Calculated properties

## monoclinic zirconia, substitutional lithium on the zirconium site (Li_Zr), charge -2, spin 1/2, about C1 symmetry, nucleus: Zr with 7 O at 2.03 to 2.25 Å, 2.17 Å from the atom with the most spin
HSE results
remark: this charge is never the stable one; the sign means little, as η is near 1
e²qQ/h (⁹¹Zr): 12.9 MHz
η: 0.91

## HZO (HfZrO4) (Pc, #7), complex of substitutional scandium on the hafnium site and substitutional lanthanum on the hafnium site (Sc_Hf–La_Hf), polar orthorhombic phase, Hf and Zr in alternate (001) planes, charge -1, spin 1/2, about C1 symmetry, nucleus: Zr with 7 O at 2.02 to 2.29 Å, 2.09 Å from the atom with the most spin
HSE results
remark: this charge is never the stable one
e²qQ/h (⁹¹Zr): -14.1 MHz
η: 0.59
site spin magnetisation (Voronoi-cell integration): -0.014 electrons
atomic s spin population ρs (PAW sphere): -0.003 electrons
p contribution to the site's PAW-sphere spin magnetisation: -0.001 electrons
d-projected spin magnetization within the atom's PAW sphere: -0.011 electrons